Within r2SCAN+rVV10, the reaction N-H* + InEt3 → N-InEt2* + C2H6 (first ligand exchange) on β-Si3N4(0001) with 6.0 NH2 and 6.0 NH per nm² (1.50 nm² cell) is found to have a TS bond length of the new H-C bond of 1.44 Å, a TS bond length of the new In-N bond of 2.24 Å, a saddle-point distance R(N···H) of the bond broken in the reaction of 1.33 Å, a saddle-point distance R(In···C) of the bond broken in the reaction of 2.48 Å and a lower bound for the imaginary frequency ν‡ at the saddle point of 1476 cm⁻¹.
Within r2SCAN+rVV10, the reaction Ge-O-H* + GaMe3 → Ge-O-GaMe2* + CH4 (next cycle's ligand exchange; following O-H* + GeCl4 → O-GeCl3* + HCl and then O-GeCl3* + H2O → O-GeCl2(OH)* + HCl and then O-GeCl2(OH)* + H2O → O-GeCl(OH)2* + HCl and then O-GeCl(OH)2* + H2O → O-Ge(OH)3* + HCl; the grafted Ge is bonded to one O of the surface) on α-cristobalite SiO2(101) slab with 4.9 single Si–OH groups per square nanometer of surface (1.63 nm² cell) is found to have a TS bond length of the new H-C bond of 1.44 Å, a TS bond length of the new Ga-O bond of 2.09 Å, a saddle-point distance R(O···H) of the bond broken in the reaction of 1.22 Å, a saddle-point distance R(Ga···C) of the bond broken in the reaction of 2.15 Å and a lower bound for the imaginary frequency ν‡ at the saddle point of 1166 cm⁻¹.